orthorhombic Ti₃NTe (Cmcm, No. 63) was studied in HSE06, where its D(E) averaged from about 0.4 eV below to about 0.4 eV above EF equals 0.532 states/eV per atom.
Within PBEsol, CoNiZn2 (Fm-3m) is found to have a D(E) averaged from about 0.4 eV below to about 0.4 eV above EF of 0.838 states/eV per atom.
Within HSE06, a Sc dopant on a vanadium site (Sc_V) in D022 vanadium trialuminide (on 1 of 9 sublattice sites) is found to have a D(E) averaged from about 0.4 eV below to about 0.4 eV above EF of 0.203 states/eV per atom.
Within r2SCAN, a Sc dopant on a Pt site (Sc_Pt) (4-fold site) in trigonal Pt₂Si (diplatinum silicide) (P31m, No. 157) (on 1 of 18 sublattice sites) is found to have a D(E) averaged from about 0.4 eV below to about 0.4 eV above EF of 0.228 states/eV per atom.
CoAl5 (I4/mcm) was studied in HISS, where its D(E) averaged from about 0.4 eV below to about 0.4 eV above EF equals 0.225 states/eV per atom.
Within r²SCAN+D3(BJ), Heusler ScAu₂Al is found to have a D(E) averaged from about 0.4 eV below to about 0.4 eV above EF of 0.387 states/eV per atom.
A Sb dopant on a Cr site (Sb_Cr) (8-fold site) in tetragonal intermetallic Mo₄Cr₃ (I4/mmm, No. 139) (on 1 of 15 sublattice sites) was studied in HSE12s, where its D(E) averaged from about 0.4 eV below to about 0.4 eV above EF equals 0.496 states/eV per atom.
Within rMS-RPBEl, Se substituting for Mo in cubic perovskite BaMoO3 (Pm-3m) (25% Se) (remark: doubtful: the average over energy may be far from the value at the Fermi level itself, and can even change the other way) is found to have a D(E) averaged from about 0.4 eV below to about 0.4 eV above EF of 0.348 states/eV per atom.
Within optB88-vdW, a Zn dopant on an As site (Zn_As) (next to 6 Zr) in trigonal HfZrSbAs (P-3m1, No. 164) (on 1 of 8 sublattice sites) is found to have a D(E) averaged from about 0.4 eV below to about 0.4 eV above EF of 0.435 states/eV per atom.
Within PBEsol, a neutral Pt vacancy (V_Pt) (site 5 of 5) in tetragonal intermetallic Mg₃WPt₁₂ (P4/mmm, No. 123) (32-atom supercell) is found to have a D(E) averaged from about 0.4 eV below to about 0.4 eV above EF of 0.675 states/eV per atom.
Within PBEsol, a neutral Sc vacancy (V_Sc) in cubic intermetallic ScTiIrNi (F-43m, No. 216) (32-atom supercell) is found to have a D(E) averaged from about 0.4 eV below to about 0.4 eV above EF of 0.829 states/eV per atom.
Within r²SCAN+SOC, a S dopant on a P site (S_P) in rock-salt indium monophosphide (on 1 of 16 sublattice sites) is found to have a D(E) averaged from about 0.4 eV below to about 0.4 eV above EF of 0.409 states/eV per atom.
Within HSE06, La2Ru3Ni (R-3m) is found to have a D(E) averaged from about 0.4 eV below to about 0.4 eV above EF of 0.491 states/eV per atom.
A Ga dopant on a Ge site (Ga_Ge) in tetragonal TaW₄Ge₂Si₈ (I4/mmm, No. 139) (12.5% Ga doping) was studied in r²SCAN+rVV10+SOC, where its D(E) averaged from about 0.4 eV below to about 0.4 eV above EF equals 0.166 states/eV per atom.
Within PBEsol, a Fe dopant on a Mn site (Fe_Mn) in ilmenite CoMnO₃ (on 1 of 8 sublattice sites) is found to have a D(E) averaged from about 0.4 eV below to about 0.4 eV above EF of 0.577 states/eV per atom, a DOS spin polarization near EF of 61.80 %, a total spin moment ms of the cell of 0.901 μ_B and a largest single-site spin moment (m_max) of 2.498 μ_B.
Sn6Te7S2 (P1) was studied in rev-vdW-DF2, where its D(E) averaged from about 0.4 eV below to about 0.4 eV above EF equals 0.504 states/eV per atom and its excess enthalpy over a mechanical mixture of R-3m Sn₂Te₃ and R-3m Sn₂S₃ equals 21.26 meV/atom.
A Ga dopant on an Al site (Ga_Al) in hexagonal intermetallic NbAuAl (P-6m2, No. 187) (on 1 of 12 sublattice sites) was studied in HSE06, where its D(E) averaged from about 0.4 eV below to about 0.4 eV above EF equals 0.445 states/eV per atom.
A Zr dopant on a Ti site (Zr_Ti) in orthorhombic TiSi (titanium monosilicide) (Cmmm, No. 65) (on 1 of 16 sublattice sites) was studied in PBEsol, where its D(E) averaged from about 0.4 eV below to about 0.4 eV above EF equals 0.595 states/eV per atom.
A Pd dopant on a Pt site (Pd_Pt) (11-fold site) in tetragonal platinum tin phosphide (Pt₅SnP) (P4/mmm, No. 123) (on 1 of 20 sublattice sites) was studied in r²SCAN+rVV10, where its D(E) averaged from about 0.4 eV below to about 0.4 eV above EF equals 0.348 states/eV per atom.
A Pb dopant on an Al site (Pb_Al) in tetragonal intermetallic TaIrAl₂ (P4/mmm, No. 123) (on 1 of 16 sublattice sites) was studied in SCAN, where its D(E) averaged from about 0.4 eV below to about 0.4 eV above EF equals 0.260 states/eV per atom.
Within PBEsol, tetragonal calcium scandium palladium arsenide (Ca₂ScPd₃As₄) (P-4m2, No. 115) is found to have a D(E) averaged from about 0.4 eV below to about 0.4 eV above EF of 0.375 states/eV per atom.
Within r²SCAN+SOC, Mg2Ir5AlB2 (P4/mbm) is found to have a D(E) averaged from about 0.4 eV below to about 0.4 eV above EF of 0.285 states/eV per atom.
An As dopant on an O site (As_O) in a sheet of OsTlOCl₄ (on 1 of 4 sublattice sites) was studied in HSE12s+SOC, where its D(E) averaged from about 0.4 eV below to about 0.4 eV above EF equals 0.218 states/eV per atom.
monoclinic Ta₂CSe₂ (C2/m, No. 12) was studied in LDA, where its D(E) averaged from about 0.4 eV below to about 0.4 eV above EF equals 0.225 states/eV per atom.